We ran mTASK on tetragonal La2Sb (#129) (remark: doubtful: the run may have ended in a false, metastable or unconverged electronic or spin state) and found that its electronic DOS in a window of about ±0.4 eV centered on the Fermi energy is 0.792 states/eV per atom.